| crystal | symmetry | system | functional | remark | surface energy [J/m²] |
|---|---|---|---|---|---|
| orthorhombic BaCu2Ga5(010) | Immm, No. 71 | slab thickness = 10.6 Å | DFT (PBEsol) | - | 1.01 |
| K2PbSSe | P21/m | (010) surface, 6.5 Å film | optB88-vdW | doubtful: it includes the strain energy of another functional's geometry | 0.38 |
| tetragonal NaAlH4(101) | - | slab thickness = 13.5 Å | hybrid DFT (HSE06) | - | 0.20 |
| beta-KBH4(001) | - | slab thickness = 16.3 Å | DFT (PBEsol) | - | 0.12 |